DFT results

1. am-InGaZnO$_4$, Zn atom (bonded to 5 O; 3.81 Å from the defect) at interstitial H (charge +1; as a hydroxyl; nearest metals Zn at 2.3 Å, Zn at 2.5 Å, In at 2.5 Å, In at 2.6 Å and In at 2.8 Å): r2SCAN meta-GGA (remark: not checked against measurements; a learned potential made the glass; without the cell's charged background, about 0.2 eV higher per unit of positive charge; with the core hole its sign may differ) initial-state Zn 1s core-level binding energy shift relative to the Zn average in the defect-free film -0.06 eV, initial-state contribution to the Zn 1s binding energy shift, referenced to the same atom with no defect present 0.01 eV